Simulation summary

Task: estimate the PET-OMat-S (machine-learned potential) result for tetragonal Ga$_3$AsSb$_2$ in I$\bar{4}$m2, tetragonal.
Answer: formation energy per atom -0.18 eV/atom

Q: What does PET-OMat-S (machine-learned potential) give for Al4NAs3 in Pmm2?
A: The formation energy per atom is -0.53 eV/atom.